First-principles data

Crystal	Case	Method	Remark	Result
non-crystalline InGaZnO4	In atom (bonded to 6 O; 2.93 Å from the defect) at interstitial H (charge +1; as a hydroxyl; nearest metals Ga at 2.3 Å, Zn at 2.6 Å, In at 2.8 Å, In at 2.9 Å and In at 3.0 Å)	LAK on r²SCAN geometries	such values missed their lab check, which had only other elements; a learned potential made the glass; includes a lasting rearrangement of the glass	quadrupole coupling C_Q of ¹¹⁵In -142 MHz
Σ21 (111) twist grain boundary in fluorite NiSi2	-	r²SCAN + Landauer transport	this method missed its lab check on pure metals' clean boundaries	specific resistance 3.64 fΩ m²; mean electron reflection probability 67.5 %; Landauer conductance per area 0.1856 ×10¹⁵ S/m²